Simulation summary

DFT-r2SCAN run on MoVS4, freestanding sheet, uniaxial strain of +2% in the sheet plane, transverse to the shortest primitive vector finished: electron work function = 6.1 eV
DFT (LDA) run on CrPSe4, freestanding sheet finished: electron work function = 5.2 eV
DFT-PBEsol run on Ti2GeO2, sheet (remark: doubtful) finished: electron work function = 5.3 eV
DFT-PBEsol run on FeTe (iron telluride), freestanding sheet finished: electron work function = 4.3 eV
DFT-PBEsol run on PdTa2S3Se3, freestanding sheet, uniaxially strained in-plane by +4.8%, normal to a shortest lattice vector, remaining dimensions unchanged finished: electron work function = 5.5 eV
DFT-PBE run on Zr2SSe2Te, freestanding sheet (remark: doubtful) finished: electron work function = 5.2 eV
DFT-PBEsol run on TiSSe, freestanding sheet, in the MoSSe lattice finished: electron work function = 5.7 eV
DFT-r2SCAN run on HfTiSe2Te2, freestanding sheet (remark: doubtful) finished: electron work function = 5.0 eV
DFT-PBEsol run on MoReSe4, freestanding sheet, uniaxial strain of -0.8% in the sheet plane, transverse to the shortest primitive vector finished: electron work function = 4.3 eV
rSCAN run on Sn2GeTe4Se2, freestanding sheet finished: electron work function = 5.5 eV
DFT-PBE run on PdNb2S6, freestanding sheet, in-plane strain: +2%, biaxial finished: electron work function = 5.7 eV
PW91 run on Ta2Se3S, freestanding sheet (remark: doubtful) finished: electron work function = 5.6 eV
DFT-PBE run on ZrTiSe2Te2, sheet (remark: doubtful) finished: electron work function = 5.0 eV
DFT-PBEsol run on TiSiTe, sheet, on the lattice of ZrSiTe finished: electron work function = 4.9 eV
HSE03 run on HfSnSe2Te2, freestanding sheet (remark: doubtful: this k-mesh is coarse for a metal) finished: electron work function = 5.5 eV
DFT (LDA) run on NbMoSe2Te2, freestanding sheet (remark: doubtful) finished: electron work function = 5.2 eV